At the BEEF-vdW level, Li$_{4}$Au$_{3}$Sb in I4/mmm, no. 139 shows a volume of 16.9 Å³ per atom. At the GGA-PBEsol level, pyrochlore Lu$_{2}$V$_{2}$O$_{7}$ (at 4 GPa) shows a volume of 10.7 Å³ per atom.